tetragonal PH$_{4}$Br (P4/nmm, No. 129), 2D form, 3 layers by rVV10 → cleavage energy 0.98 J/m2
rhombohedral SrCdAsI (R$\bar{3}$m, No. 166), 2D form, 1 layer by rVV10 → cleavage energy 0.24 J/m2
BiSbSeTe2 (Cm), sheet, 2 layers by r2SCAN+D3(BJ) → cleavage energy 0.34 J/m2
monoclinic ScInS$_{3}$ (P2$_{1}$/m, No. 11), 2D form, 1 layer by rVV10 → cleavage energy 0.33 J/m2
AsSe2 (C2/m), sheet, 1 layer by r2SCAN+D3(BJ) → cleavage energy 0.34 J/m2
Ga4TeSeS2 (Pm), sheet, 2 layers by PET-OMat-S+D3(BJ) (machine-learned potential) → cleavage energy 0.28 J/m2
rhombohedral YZnPS (R$\bar{3}$m, No. 166), 2D form, 2 layers by rVV10 → cleavage energy 0.34 J/m2
trigonal ScSiTe$_{3}$ (P$\bar{3}$1m, No. 162), 2D form, 2 layers by HSE06+D3 → cleavage energy 0.21 J/m2